Relaxed structures from a DFT study of Sr on Hf's site in HfZrO4 (Pc)

They can include metastable forms and reference structures, such as a clean host or a free molecule. Learned potentials proposed many of the starting structures, and made any amorphous part.

A periodic cell (Hf23O96SrZr24, charge -1, net moment 1 μB), relaxed in HSE06:
144
Lattice="-5.2731 -10.1022 5.0861 -5.25 5.0511 -10.1482 5.2808 -5.0511 -10.1641" pbc="T T T"
Zr -0.136 -1.177 -17.763
O -1.373 -4.859 -16.502
O -1.383 0.2 -16.447
O -0.7 -2.192 -15.939
Hf -2.411 -6.221 -15.241
Hf 0.201 -3.878 -15.242
Hf -2.427 -1.175 -15.21
O -3.827 -5.243 -13.972
O -1.179 -4.848 -13.956
O -3.807 -0.174 -13.952
O -1.178 0.184 -13.938
O -1.902 -7.24 -13.443
O -4.544 -2.878 -13.413
O 0.713 -2.871 -13.429
O -1.921 -2.176 -13.4
O -4.491 -7.882 -13.077
Zr -0.154 -6.239 -12.701
Zr -2.776 -3.877 -12.685
Zr 2.477 -3.886 -12.723
Zr -0.147 -1.185 -12.686
Zr -2.775 1.194 -12.657
Zr -2.787 -8.924 -12.649
Zr -5.434 -6.218 -12.639
O 3.742 -4.989 -11.512
O -4.036 -10.305 -11.359
O -1.391 -9.927 -11.407
O -4.032 -5.236 -11.398
O 1.179 -5.218 -11.427
O -1.42 -4.871 -11.414
O -4.033 -0.195 -11.407
O -1.402 0.177 -11.405
O -0.711 -7.237 -10.884
O -3.336 -2.866 -10.868
O 1.977 -2.875 -10.875
O -5.963 -2.206 -10.896
O -0.694 -2.195 -10.875
O -5.972 -7.211 -10.801
O -3.312 2.144 -10.814
O -3.282 -7.968 -10.715
Hf 0.194 -8.913 -10.188
Hf 0.176 -3.889 -10.156
Hf -2.455 -11.282 -10.143
Hf -5.08 -8.919 -10.139
Hf -2.449 -6.229 -10.133
Hf 2.804 -6.242 -10.145
Hf -5.078 -3.877 -10.132
Hf -2.445 -1.182 -10.147
Hf -5.072 1.179 -10.129
O -1.201 -9.889 -8.898
O 1.38 -5.257 -8.895
O -3.829 -5.241 -8.873
O -6.453 -4.879 -8.868
O -1.2 -4.87 -8.884
O -3.82 -0.201 -8.879
O -6.448 0.155 -8.884
O -1.198 0.171 -8.886
O -3.83 -10.294 -8.847
O 3.92 -4.984 -8.785
O 0.704 -7.93 -8.365
O 3.357 -7.307 -8.366
O 0.741 -2.852 -8.377
O -7.146 -2.201 -8.388
O -1.904 -12.284 -8.346
O -4.572 -7.937 -8.288
O -7.2 -7.222 -8.307
O -1.929 -7.21 -8.302
O -4.538 -2.882 -8.338
O -1.913 -2.193 -8.347
O -4.563 2.153 -8.308
Zr -0.098 -11.238 -7.742
Zr -2.824 -8.893 -7.621
Zr 2.49 -8.927 -7.614
Zr -5.424 -6.219 -7.59
Zr -0.147 -6.249 -7.608
Zr -8.041 -3.875 -7.588
Zr -2.773 -3.879 -7.601
Zr 2.48 -3.912 -7.624
Zr -5.401 -1.193 -7.605
Zr -0.156 -1.188 -7.607
Zr -2.784 1.185 -7.613
O 1.225 -10.233 -6.388
O -9.167 -5.364 -6.404
O -4.063 -10.279 -6.306
O -1.409 -9.916 -6.308
O -4.017 -5.249 -6.331
O 1.233 -5.238 -6.338
O -1.39 -4.877 -6.335
O -6.618 -4.83 -6.318
O -4.024 -0.185 -6.338
O -1.401 0.18 -6.345
O -8.494 -2.743 -5.935
O -0.757 -11.836 -5.839
O -3.34 -7.929 -5.782
O 1.92 -7.898 -5.793
O -0.715 -7.269 -5.796
O -5.986 -7.228 -5.789
O -3.326 -2.874 -5.801
O 1.922 -2.857 -5.803
O -5.907 -2.152 -5.77
O -0.707 -2.2 -5.815
O -3.339 2.182 -5.781
Sr 0.085 -13.867 -5.052
Hf -5.116 -8.898 -5.055
Hf 0.193 -8.943 -5.06
Hf -7.742 -6.195 -5.059
Hf -2.443 -6.23 -5.071
Hf -5.076 -3.873 -5.064
Hf 0.195 -3.867 -5.064
Hf -2.443 -1.185 -5.074
Hf -2.578 -11.252 -5.006
O -3.875 -10.252 -3.765
O -1.249 -9.889 -3.787
O -3.817 -5.223 -3.815
O -6.453 -4.877 -3.8
O -1.183 -4.882 -3.817
O -3.838 -0.197 -3.815
O -1.201 0.18 -3.829
O -9.056 -5.296 -3.698
O -1.899 -12.323 -3.307
O -4.556 -7.904 -3.266
O -1.932 -7.211 -3.254
O -4.556 -2.875 -3.252
O 0.707 -2.87 -3.257
O -1.914 -2.209 -3.303
O -7.173 -7.256 -3.243
Zr -2.789 -8.893 -2.514
Zr -5.43 -6.229 -2.525
Zr -0.145 -6.231 -2.539
Zr -2.779 -3.868 -2.542
Zr -0.147 -1.166 -2.507
O -4.05 -10.285 -1.263
O -4.042 -5.234 -1.273
O -1.404 -4.869 -1.268
O -1.43 -9.912 -1.234
O -3.36 -7.903 -0.719
O -5.983 -7.229 -0.695
O -3.361 -2.864 -0.738
O -0.71 -2.201 -0.706
Hf -2.475 -11.279 0.028
Hf -5.098 -8.936 0
Hf -2.429 -6.236 -0.008
O -3.857 -10.257 1.24
O -3.829 -5.228 1.234
O -4.582 -7.919 1.813

A periodic cell (Hf23O96SrZr24), relaxed in HSE06:
144
Lattice="-5.2731 -10.1022 5.0861 -5.25 5.0511 -10.1482 5.2808 -5.0511 -10.1641" pbc="T T T"
Zr -0.13 -1.17 -17.779
O -1.377 -4.857 -16.506
O -1.383 0.196 -16.45
O -0.705 -2.193 -15.953
Hf 0.197 -3.875 -15.253
Hf -2.406 -6.218 -15.243
Hf -2.416 -1.186 -15.2
O -3.823 -5.238 -13.959
O -1.179 -4.841 -13.958
O -3.802 -0.171 -13.955
O -1.17 0.18 -13.941
O -1.895 -7.241 -13.455
O -4.541 -2.877 -13.401
O 0.722 -2.869 -13.449
O -1.916 -2.174 -13.403
O -4.469 -7.843 -13.099
Zr 2.483 -3.9 -12.774
Zr -2.797 -8.917 -12.659
Zr -0.158 -6.25 -12.72
Zr -2.762 -3.868 -12.674
Zr -0.132 -1.186 -12.681
Zr -2.769 1.197 -12.657
Zr -5.418 -6.192 -12.617
O 3.746 -4.976 -11.526
O -4.042 -10.3 -11.361
O -1.396 -9.916 -11.402
O 1.183 -5.257 -11.444
O -4.023 -5.225 -11.385
O -1.414 -4.874 -11.413
O -4.025 -0.188 -11.41
O -1.398 0.179 -11.404
O -0.718 -7.233 -10.889
O -3.333 -2.86 -10.867
O 1.977 -2.947 -10.95
O -5.961 -2.203 -10.901
O -0.691 -2.209 -10.899
O -5.971 -7.209 -10.794
O -3.323 2.163 -10.83
O -3.293 -7.959 -10.722
Hf 0.191 -8.9 -10.203
Hf 2.806 -6.237 -10.16
Hf 0.169 -3.926 -10.204
Hf -2.44 -1.18 -10.151
Hf -2.452 -11.281 -10.146
Hf -5.08 -8.918 -10.139
Hf -2.452 -6.235 -10.131
Hf -5.075 -3.868 -10.121
Hf -5.072 1.183 -10.137
O -1.199 -9.874 -8.886
O -3.825 -5.241 -8.866
O 1.368 -5.222 -8.893
O -6.451 -4.874 -8.862
O -1.182 -4.86 -8.875
O -3.824 -0.202 -8.887
O -6.453 0.167 -8.888
O -1.224 0.189 -8.884
O -3.824 -10.295 -8.835
O 3.924 -4.981 -8.803
O 0.924 -2.647 -8.594
O -1.869 -12.298 -8.37
O 0.71 -7.927 -8.377
O 3.345 -7.294 -8.363
O -7.146 -2.196 -8.393
O -1.869 -2.211 -8.363
O -4.561 -7.947 -8.279
O -7.193 -7.227 -8.319
O -1.939 -7.22 -8.309
O -4.523 -2.875 -8.338
O -4.566 2.162 -8.322
Zr -0.056 -11.224 -7.809
Zr -2.863 -8.89 -7.604
Zr 2.492 -8.916 -7.61
Zr -0.163 -6.272 -7.608
Zr -5.434 -6.21 -7.588
Zr 2.489 -3.965 -7.601
Zr -8.042 -3.87 -7.582
Zr -2.772 -3.883 -7.597
Zr -5.405 -1.187 -7.612
Zr -0.192 -1.147 -7.593
Zr -2.796 1.197 -7.621
O 1.215 -10.251 -6.383
O -9.192 -5.325 -6.389
O -4.058 -10.297 -6.266
O -1.295 -10.084 -6.273
O -4.024 -5.25 -6.331
O 1.221 -5.246 -6.341
O -1.396 -4.907 -6.33
O -6.63 -4.825 -6.318
O -4.028 -0.181 -6.349
O -1.403 0.182 -6.35
O -1.055 -11.465 -5.894
O -8.541 -2.715 -5.944
O -0.715 -2.226 -5.858
O -3.35 -7.937 -5.792
O 1.912 -7.904 -5.782
O -0.756 -7.353 -5.838
O -6.001 -7.216 -5.797
O -3.331 -2.874 -5.811
O 1.907 -2.851 -5.849
O -5.921 -2.156 -5.781
O -3.339 2.186 -5.788
Sr 0.017 -13.758 -5.067
Hf -5.133 -8.873 -5.055
Hf -7.764 -6.175 -5.055
Hf -2.455 -6.233 -5.068
Hf -5.08 -3.873 -5.067
Hf 0.194 -3.868 -5.055
Hf -2.447 -1.194 -5.08
Hf 0.213 -8.943 -5.014
Hf -2.85 -11.466 -4.741
O -1.3 -9.918 -3.775
O -3.814 -5.212 -3.822
O -6.464 -4.865 -3.803
O -1.179 -4.888 -3.823
O -3.843 -0.208 -3.837
O -1.194 0.165 -3.844
O -3.95 -10.167 -3.704
O -9.083 -5.263 -3.713
O -1.801 -12.41 -3.289
O -4.551 -7.855 -3.279
O -1.918 -7.205 -3.263
O -4.552 -2.877 -3.259
O 0.717 -2.861 -3.275
O -1.906 -2.213 -3.32
O -7.187 -7.239 -3.245
Zr -2.78 -8.859 -2.498
Zr -5.436 -6.21 -2.526
Zr -0.136 -6.216 -2.534
Zr -2.776 -3.863 -2.547
Zr -0.137 -1.156 -2.5
O -4.039 -5.228 -1.279
O -1.393 -4.864 -1.276
O -4.052 -10.286 -1.243
O -1.431 -9.905 -1.221
O -3.358 -7.893 -0.712
O -5.977 -7.22 -0.695
O -3.359 -2.865 -0.742
O -0.722 -2.198 -0.713
Hf -2.48 -11.278 0.029
Hf -5.096 -8.932 0.001
Hf -2.416 -6.227 -0.015
O -3.825 -5.224 1.224
O -3.847 -10.252 1.251
O -4.581 -7.927 1.814

A periodic cell (Hf23O96SrZr24, charge +2, net moment 2 μB), relaxed in HSE06:
144
Lattice="-5.2731 -10.1022 5.0861 -5.25 5.0511 -10.1482 5.2808 -5.0511 -10.1641" pbc="T T T"
Zr -0.132 -1.184 -17.791
O -1.367 -4.858 -16.513
O -1.375 0.189 -16.463
O -0.707 -2.198 -15.964
Hf 0.203 -3.869 -15.252
Hf -2.456 -6.077 -15.204
Hf -2.414 -1.184 -15.211
O -1.184 -4.872 -13.961
O -3.803 -0.169 -13.968
O -3.85 -5.173 -13.926
O -1.173 0.169 -13.95
O 0.724 -2.873 -13.455
O -2.046 -7.228 -13.4
O -4.552 -2.851 -13.398
O -1.91 -2.178 -13.413
O -4.272 -7.682 -13.27
Zr 2.484 -3.908 -12.774
Zr -0.152 -6.238 -12.681
Zr -0.123 -1.187 -12.685
Zr -2.764 1.187 -12.674
Zr -2.739 -9.019 -12.631
Zr -5.468 -6.073 -12.614
Zr -2.768 -3.822 -12.631
O 3.756 -4.972 -11.531
O -4.042 -10.291 -11.38
O -1.383 -9.946 -11.383
O 1.176 -5.259 -11.447
O -4.044 -5.204 -11.37
O -1.422 -4.878 -11.41
O -4.015 -0.182 -11.418
O -1.38 0.182 -11.412
O 1.977 -2.956 -10.955
O -5.967 -7.233 -10.88
O -0.728 -7.245 -10.891
O -3.336 -2.846 -10.853
O -5.962 -2.187 -10.9
O -0.695 -2.213 -10.905
O -3.313 -7.962 -10.761
O -3.319 2.167 -10.846
Hf 0.199 -8.897 -10.189
Hf 2.82 -6.228 -10.166
Hf 0.169 -3.919 -10.198
Hf -2.426 -1.164 -10.152
Hf -5.065 1.192 -10.157
Hf -2.455 -11.305 -10.127
Hf -5.082 -8.922 -10.134
Hf -2.467 -6.248 -10.134
Hf -5.074 -3.839 -10.102
O -1.21 -9.876 -8.892
O -3.817 -5.231 -8.858
O 1.387 -5.217 -8.9
O -6.44 -4.894 -8.873
O -1.175 -4.858 -8.877
O -3.837 -0.208 -8.891
O -6.459 0.179 -8.902
O -1.23 0.192 -8.885
O -3.824 -10.302 -8.842
O 3.967 -4.965 -8.83
O 0.972 -2.635 -8.596
O -1.858 -12.31 -8.374
O 0.713 -7.936 -8.363
O 3.345 -7.285 -8.369
O -7.168 -7.246 -8.355
O -7.129 -2.204 -8.412
O -1.86 -2.215 -8.371
O -4.55 -7.956 -8.294
O -1.935 -7.226 -8.319
O -4.529 -2.867 -8.323
O -4.561 2.158 -8.337
Zr -0.07 -11.224 -7.817
Zr -5.409 -1.153 -7.669
Zr -2.847 -8.9 -7.606
Zr 2.492 -8.905 -7.62
Zr -0.162 -6.257 -7.62
Zr -5.411 -6.236 -7.591
Zr 2.513 -3.967 -7.615
Zr -7.974 -3.925 -7.65
Zr -2.767 -3.878 -7.597
Zr -0.197 -1.144 -7.586
Zr -2.797 1.192 -7.622
O -9.16 -5.314 -6.408
O 1.237 -5.254 -6.354
O -4.032 -10.317 -6.267
O 1.239 -10.315 -6.344
O -1.256 -10.05 -6.29
O -3.996 -5.281 -6.328
O -6.592 -4.859 -6.33
O -1.391 -4.896 -6.336
O -4.062 -0.212 -6.344
O -1.413 0.179 -6.345
O -1.073 -11.435 -5.904
O -8.262 -2.765 -5.893
O 1.9 -2.849 -5.881
O -0.744 -2.24 -5.863
O -3.343 -7.947 -5.794
O 1.917 -7.93 -5.783
O -0.751 -7.327 -5.838
O -5.995 -7.227 -5.795
O -3.412 -2.86 -5.805
O -6.068 -2.224 -5.76
O -3.342 2.172 -5.792
Sr 0.072 -13.767 -5.143
Hf -5.12 -8.891 -5.067
Hf -7.757 -6.193 -5.063
Hf -2.444 -6.24 -5.073
Hf -5.058 -3.963 -5.053
Hf 0.193 -3.877 -5.068
Hf -2.456 -1.201 -5.077
Hf 0.209 -8.904 -5.016
Hf -2.855 -11.486 -4.732
O -1.319 -9.888 -3.773
O -3.826 -5.217 -3.817
O -6.47 -4.879 -3.782
O -1.189 -4.878 -3.831
O -3.847 -0.211 -3.833
O -1.19 0.149 -3.842
O -3.952 -10.175 -3.703
O -9.086 -5.244 -3.721
O -1.688 -12.436 -3.328
O -4.559 -7.865 -3.278
O -1.932 -7.192 -3.253
O -4.623 -2.874 -3.268
O 0.724 -2.857 -3.292
O -1.926 -2.214 -3.314
O -7.196 -7.236 -3.226
Zr -2.809 -8.838 -2.496
Zr -5.426 -6.241 -2.5
Zr -0.144 -6.195 -2.538
Zr -2.785 -3.857 -2.541
Zr -0.13 -1.167 -2.505
O -4.037 -5.226 -1.271
O -1.396 -4.846 -1.284
O -4.065 -10.281 -1.239
O -1.443 -9.897 -1.223
O -3.369 -7.893 -0.691
O -5.966 -7.23 -0.665
O -3.365 -2.853 -0.747
O -0.712 -2.189 -0.721
Hf -2.479 -11.308 0.011
Hf -5.098 -8.946 0.026
Hf -2.42 -6.22 -0.027
O -3.83 -10.268 1.234
O -3.827 -5.231 1.237
O -4.564 -7.959 1.928

A periodic cell (Hf23O96SrZr24, charge +1, net moment 1 μB), relaxed in HSE06:
144
Lattice="-5.2731 -10.1022 5.0861 -5.25 5.0511 -10.1482 5.2808 -5.0511 -10.1641" pbc="T T T"
Zr -0.136 -1.189 -17.773
O -1.384 -4.852 -16.507
O -1.377 0.195 -16.446
O -0.709 -2.2 -15.953
Hf -2.45 -6.202 -15.273
Hf 0.188 -3.885 -15.246
Hf -2.413 -1.179 -15.198
O -3.851 -5.209 -13.958
O -1.198 -4.874 -13.956
O -3.802 -0.168 -13.959
O -1.169 0.173 -13.936
O -2.047 -7.264 -13.447
O -4.547 -2.864 -13.398
O 0.719 -2.875 -13.448
O -1.911 -2.18 -13.405
O -4.293 -7.703 -13.234
Zr 2.479 -3.909 -12.775
Zr -0.163 -6.23 -12.699
Zr -2.767 -3.854 -12.665
Zr -0.126 -1.189 -12.679
Zr -2.768 1.194 -12.661
Zr -2.741 -9.027 -12.624
Zr -5.466 -6.065 -12.621
O 3.736 -4.987 -11.527
O -4.047 -10.288 -11.366
O -1.386 -9.947 -11.376
O 1.164 -5.258 -11.449
O -4.038 -5.208 -11.381
O -1.425 -4.878 -11.409
O -4.023 -0.186 -11.412
O -1.389 0.179 -11.405
O -0.737 -7.252 -10.909
O -5.965 -7.223 -10.875
O 1.984 -2.956 -10.95
O -3.328 -2.854 -10.859
O -5.96 -2.193 -10.9
O -0.683 -2.207 -10.895
O -3.309 -7.962 -10.75
O -3.322 2.163 -10.837
Hf 0.196 -8.897 -10.19
Hf 2.812 -6.242 -10.154
Hf 0.169 -3.921 -10.197
Hf -2.45 -11.312 -10.117
Hf -5.084 -8.91 -10.124
Hf -2.464 -6.247 -10.132
Hf -5.07 -3.843 -10.099
Hf -2.436 -1.172 -10.147
Hf -5.07 1.179 -10.139
O -1.19 -9.888 -8.878
O -3.816 -5.235 -8.863
O 1.383 -5.211 -8.896
O -6.443 -4.885 -8.865
O -1.173 -4.862 -8.876
O -3.823 -0.205 -8.883
O -6.451 0.168 -8.886
O -1.225 0.197 -8.884
O -3.82 -10.294 -8.833
O 3.946 -4.98 -8.798
O 0.975 -2.632 -8.592
O -1.864 -12.309 -8.361
O 0.716 -7.919 -8.379
O 3.35 -7.291 -8.366
O -7.136 -2.204 -8.401
O -1.851 -2.216 -8.368
O -4.554 -7.939 -8.286
O -7.175 -7.243 -8.348
O -1.931 -7.229 -8.324
O -4.519 -2.87 -8.323
O -4.561 2.162 -8.329
Zr -0.044 -11.23 -7.801
Zr -2.85 -8.892 -7.601
Zr 2.495 -8.911 -7.616
Zr -0.16 -6.261 -7.611
Zr -5.426 -6.21 -7.583
Zr 2.507 -3.961 -7.601
Zr -8.043 -3.875 -7.592
Zr -2.765 -3.88 -7.594
Zr -5.41 -1.182 -7.604
Zr -0.192 -1.14 -7.59
Zr -2.796 1.196 -7.619
O 1.222 -10.24 -6.378
O -9.194 -5.328 -6.391
O -1.406 0.177 -6.351
O -4.041 -10.308 -6.264
O -1.279 -10.042 -6.274
O -4.024 -5.247 -6.33
O 1.23 -5.238 -6.349
O -1.394 -4.898 -6.334
O -6.635 -4.824 -6.311
O -4.034 -0.181 -6.345
O -8.572 -2.694 -5.987
O -1.069 -11.426 -5.898
O 1.911 -2.844 -5.861
O -0.719 -2.225 -5.857
O -3.355 -7.93 -5.798
O 1.908 -7.893 -5.787
O -0.761 -7.329 -5.842
O -6.008 -7.216 -5.799
O -3.345 -2.872 -5.804
O -5.954 -2.151 -5.755
O -3.35 2.182 -5.783
Sr 0.009 -13.769 -5.109
Hf -5.13 -8.88 -5.068
Hf -7.768 -6.184 -5.059
Hf -2.46 -6.221 -5.07
Hf -5.088 -3.869 -5.071
Hf 0.195 -3.867 -5.06
Hf -2.451 -1.196 -5.08
Hf 0.218 -8.907 -5.027
Hf -2.853 -11.477 -4.735
O -1.322 -9.884 -3.772
O -3.825 -5.202 -3.819
O -6.47 -4.865 -3.783
O -1.184 -4.877 -3.827
O -3.852 -0.214 -3.834
O -1.196 0.158 -3.843
O -3.954 -10.168 -3.708
O -9.094 -5.246 -3.707
O -1.692 -12.433 -3.328
O -4.557 -7.856 -3.29
O -1.929 -7.188 -3.262
O 0.719 -2.86 -3.281
O -1.926 -2.214 -3.315
O -7.196 -7.228 -3.236
O -4.616 -2.872 -3.249
Zr -2.805 -8.834 -2.503
Zr -5.426 -6.226 -2.516
Zr -0.143 -6.203 -2.536
Zr -2.788 -3.862 -2.542
Zr -0.141 -1.168 -2.501
O -4.043 -5.224 -1.271
O -1.4 -4.856 -1.278
O -4.048 -10.284 -1.246
O -1.434 -9.889 -1.224
O -3.367 -7.884 -0.72
O -5.983 -7.24 -0.697
O -3.367 -2.857 -0.743
O -0.72 -2.2 -0.713
Hf -2.476 -11.284 0.027
Hf -5.097 -8.942 0.003
Hf -2.415 -6.226 -0.014
O -3.841 -10.26 1.247
O -3.819 -5.222 1.232
O -4.581 -7.931 1.8

A periodic cell (Hf23O96SrZr24), relaxed in HSE06:
144
Lattice="-5.2731 -10.1022 5.0861 -5.25 5.0511 -10.1482 5.2808 -5.0511 -10.1641" pbc="T T T"
Zr -0.132 -1.169 -17.782
O -1.379 -4.856 -16.509
O -1.386 0.197 -16.454
O -0.707 -2.192 -15.956
Hf 0.195 -3.874 -15.256
Hf -2.408 -6.217 -15.247
Hf -2.418 -1.185 -15.203
O -3.825 -5.237 -13.962
O -1.181 -4.84 -13.962
O -3.804 -0.17 -13.958
O -1.172 0.181 -13.944
O -1.897 -7.24 -13.458
O 0.72 -2.868 -13.452
O -4.543 -2.876 -13.404
O -1.918 -2.173 -13.406
O -4.471 -7.842 -13.103
Zr 2.481 -3.898 -12.777
Zr -2.799 -8.916 -12.662
Zr -0.16 -6.248 -12.723
Zr -2.764 -3.867 -12.677
Zr -0.134 -1.185 -12.684
Zr -2.771 1.199 -12.66
Zr -5.42 -6.191 -12.62
O 3.744 -4.976 -11.529
O -4.044 -10.298 -11.364
O -1.399 -9.915 -11.406
O 1.18 -5.256 -11.447
O -4.025 -5.224 -11.388
O -1.417 -4.873 -11.416
O -4.027 -0.187 -11.413
O -1.4 0.18 -11.407
O 1.975 -2.946 -10.953
O -0.72 -7.232 -10.893
O -3.335 -2.859 -10.87
O -5.963 -2.201 -10.904
O -0.693 -2.207 -10.902
O -5.973 -7.208 -10.798
O -3.325 2.164 -10.833
O -3.295 -7.958 -10.725
Hf 0.189 -8.899 -10.207
Hf 2.804 -6.236 -10.163
Hf 0.166 -3.925 -10.207
Hf -2.442 -1.179 -10.154
Hf -2.454 -11.28 -10.149
Hf -5.082 -8.916 -10.142
Hf -2.454 -6.234 -10.134
Hf -5.078 -3.867 -10.124
Hf -5.074 1.184 -10.14
O -1.201 -9.873 -8.89
O -3.827 -5.24 -8.869
O 1.366 -5.221 -8.896
O -6.453 -4.874 -8.866
O -1.184 -4.859 -8.878
O -3.826 -0.201 -8.89
O -6.455 0.168 -8.891
O -1.226 0.19 -8.888
O -3.825 -10.293 -8.838
O 3.922 -4.98 -8.806
O 0.922 -2.646 -8.597
O -1.871 -12.297 -8.374
O 0.708 -7.926 -8.38
O 3.343 -7.293 -8.366
O -7.148 -2.195 -8.396
O -1.871 -2.21 -8.366
O -4.564 -7.945 -8.282
O -7.195 -7.226 -8.322
O -1.941 -7.219 -8.312
O -4.525 -2.874 -8.341
O -4.568 2.163 -8.326
Zr -0.058 -11.223 -7.812
Zr -2.865 -8.889 -7.607
Zr 2.49 -8.915 -7.613
Zr -0.165 -6.271 -7.611
Zr -5.436 -6.209 -7.591
Zr 2.487 -3.964 -7.604
Zr -8.044 -3.869 -7.585
Zr -2.774 -3.881 -7.6
Zr -5.407 -1.186 -7.615
Zr -0.194 -1.146 -7.596
Zr -2.798 1.198 -7.624
O 1.213 -10.25 -6.385
O -9.194 -5.324 -6.392
O -4.03 -0.179 -6.352
O -1.406 0.183 -6.353
O -4.06 -10.296 -6.269
O -1.297 -10.08 -6.277
O -4.027 -5.249 -6.334
O 1.219 -5.245 -6.344
O -1.398 -4.906 -6.333
O -6.632 -4.824 -6.321
O -1.06 -11.461 -5.899
O 1.905 -2.85 -5.853
O -8.543 -2.714 -5.947
O -0.717 -2.224 -5.861
O -3.353 -7.935 -5.795
O 1.91 -7.903 -5.785
O -0.758 -7.352 -5.841
O -6.003 -7.214 -5.801
O -3.333 -2.873 -5.814
O -5.924 -2.155 -5.784
O -3.341 2.187 -5.791
Sr 0.015 -13.757 -5.07
Hf -5.135 -8.872 -5.058
Hf -7.766 -6.174 -5.059
Hf -2.457 -6.232 -5.071
Hf -5.083 -3.872 -5.07
Hf 0.192 -3.867 -5.058
Hf -2.449 -1.193 -5.083
Hf 0.211 -8.942 -5.017
Hf -2.853 -11.465 -4.744
O -1.302 -9.917 -3.778
O -3.816 -5.21 -3.825
O -6.467 -4.864 -3.806
O -1.181 -4.887 -3.826
O -3.845 -0.207 -3.84
O -1.196 0.166 -3.847
O -3.953 -10.166 -3.707
O -9.086 -5.262 -3.716
O -1.803 -12.409 -3.292
O -4.553 -7.854 -3.282
O -1.921 -7.204 -3.266
O -4.555 -2.876 -3.263
O 0.715 -2.86 -3.278
O -1.908 -2.212 -3.323
O -7.189 -7.238 -3.248
Zr -2.782 -8.858 -2.501
Zr -5.438 -6.209 -2.529
Zr -0.138 -6.215 -2.537
Zr -2.778 -3.862 -2.55
Zr -0.139 -1.155 -2.503
O -4.041 -5.227 -1.282
O -1.395 -4.863 -1.279
O -4.054 -10.284 -1.246
O -1.433 -9.904 -1.224
O -3.36 -7.892 -0.715
O -5.979 -7.219 -0.698
O -3.361 -2.864 -0.745
O -0.724 -2.197 -0.716
Hf -2.482 -11.276 0.026
Hf -5.098 -8.931 -0.002
Hf -2.418 -6.226 -0.018
O -3.849 -10.251 1.248
O -3.827 -5.223 1.221
O -4.583 -7.926 1.81
